Compound  Symmetry  Functional  Calculated smallest vertical gap relative to the band gap Eg, both from DD-RSH-CAM [eV]
half-Heusler CdLiP  -  DD-RSH-CAM with spin-orbit coupling  0.00
F6GeRb2  Immm  DD-RSH-CAM with spin-orbit coupling  0.01
ClKO3  P3m1  DD-RSH-CAM  0.02
Li3InP2  I-42d  DD-RSH-CAM with spin-orbit coupling  0.00
F3La  Pnma  DD-RSH-CAM with spin-orbit coupling  0.00
CdTe  Im-3  DD-RSH-CAM with spin-orbit coupling  0.00
As3O12Rb3Y2  C2/c  DD-RSH-CAM with spin-orbit coupling  0.00
spinel MgS4Y2  -  DD-RSH-CAM with spin-orbit coupling  0.00